## orthorhombic CsPbBr3
r²SCAN+rVV10 results
formation enthalpy: -1.48 eV atom⁻¹

## antiperovskite La3AlN in Pm-3m
r²SCAN results
formation enthalpy: -0.89 eV atom⁻¹